Simulation summary

Calculations on VSn2S4Se2 in No. 164 with TM yield a magnetic moment per atom of 0.11 μB per atom.